Computed values

crystal, symmetry, functional, compression modulus [GPa], expt.
RbCeNiS3, Cmcm, r²SCAN+rVV10, 35, -
rhombohedral Bi3In4, "R-3, rhombohedral", r²SCAN+rVV10, 42, -
tetragonal Mn3Nb2Ti, "P4/mmm, tetragonal", r2SCAN meta-GGA, 201, -
VCrAlC, P63mc, r2SCAN meta-GGA, 160, "VCrAlC (MAX 211, P63/mmc): bulk modulus = 219 GPa (anvil cell compression)"